DFT results

Au<sub>2</sub>Pt (I4/mmm), point defect Pt<sub>Au</sub>[0], supercell of 27 atoms by optB86b-vdW -> density of states within about 0.4 eV of the Fermi level 0.556 states/eV per atom
Sn<sub>2</sub>GaPd<sub>9</sub> (I4mm) by DFT-HSE06 -> density of states within about 0.4 eV of the Fermi level 0.283 states/eV per atom